Calculated properties

r²SCAN predicts that Ta3RhCo4Ir4 (P2/m) (remark: doubtful: the cells may be in different spin or electronic states, so their differences needn't come from the stated change) has a mean density of states in a window of roughly ±0.4 eV centred on E_F of 0.611 states/eV per atom.